Calculated properties

| formula | theory | remark | result |
|---|---|---|---|
| a single Mo adatom on Al(111) under 1.5% of biaxial compression | transition-state theory on PBEsol with r²SCAN+rVV10's prefactor | not checked against measurements; the search for paths was incomplete; a saddle lies slightly off the traced path; functionals disagree on its spin | k_hop per path along the easiest direction (T = 25 °C) 1.1e+11 s⁻¹ |
| a single W adatom on one layer of pseudomorphic Pt on Ir(111) | transition-state theory on PBEsol | not checked against measurements; the added element's arrangement is assumed; the prefactor is assumed, and may be tenfold off | k_hop per path along the easiest direction (T = 25 °C) 6.4e+06 s⁻¹; k_hop per path along the easiest direction (T = 100 °C) 1.3e+08 s⁻¹; k_hop per path along the easiest direction (T = 250 °C) 4.2e+09 s⁻¹; k_hop per path along the easiest direction (T = 400 °C) 3.1e+10 s⁻¹ |
| single Al adatom on 1.5% biaxially tensile-strained W(110) | transition-state theory on RPBE with r²SCAN+rVV10's prefactor | not checked against measurements | k_hop per path along the easiest direction (T = 25 °C) 4200 s⁻¹; k_hop per path along the easiest direction (T = 100 °C) 280000 s⁻¹; k_hop per path along the easiest direction (T = 250 °C) 3.3e+07 s⁻¹; k_hop per path along the easiest direction (T = 400 °C) 4.6e+08 s⁻¹ |